Computed values

compound	system	functional	remark	result
an isolated pair of neutral F and Fe atoms	lowest electronic state found, head-on collision, by centre-of-mass energy	scalar-relativistic PBE0	not checked against measurements	r_min at 1 eV 1.306 Å; r_min at 3 eV 1.259 Å; r_min at 10 eV 1.151 Å; r_min at 30 eV 0.989 Å; r_min at 100 eV 0.756 Å; r_min at 300 eV 0.564 Å
As–Kr pair (neutral atoms, isolated)	energies in the center-of-mass system, collision at zero impact parameter, lowest state found	scalar-relativistic Hartree-Fock	not checked against measurements	r_min at 1000 eV 0.614 Å; r_min at 3000 eV 0.4277 Å
Mg–Ca pair (neutral atoms, isolated)	energies in the center-of-mass system, collision at zero impact parameter, lowest state found	scalar-relativistic LDA	not checked against measurements	r_min at 1 eV 2.550 Å; r_min at 3 eV 2.098 Å; r_min at 10 eV 1.569 Å; r_min at 30 eV 1.238 Å; r_min at 100 eV 0.904 Å; r_min at 300 eV 0.625 Å
an isolated pair of neutral He and Se atoms	lowest electronic state found, head-on collision, by centre-of-mass energy	scalar-relativistic CCSD(T)	not checked against measurements	r_min at 1000 eV 0.2336 Å; r_min at 3000 eV 0.1336 Å